formula & space group & theory & remark & highest Γ-point phonon frequency [cm^-1] \\
\hline
Na$_{3}$Y$_{3}$Se$_{5}$S & Cm & PBEsol & without LO-TO splitting & 241 \\